First-principles data

Within HSE06 on r2SCAN geometries, an In atom (bonded to 6 O at 2.06 to 2.39 Å) in amorphous indium gallium zinc oxide with an atomic ratio of In:Ga:Zn = 2:2:1 (quenched structure 4, no defects) (remark: such values missed their lab check, which had only other elements; a learned potential made the glass) is found to have a C_Q(¹¹⁵In) of 290 MHz. iPrOH adsorbed on fluorinated α-Al2O3(0001), with 15.3 bridging F per nm² (not dissociated, surface concentration 0.73E14 cm-2) was studied in r2SCAN+rVV10, where its net Bader charge of the adsorbate equals 0.03 e and its ΔE_vac on adsorption equals -0.36 eV.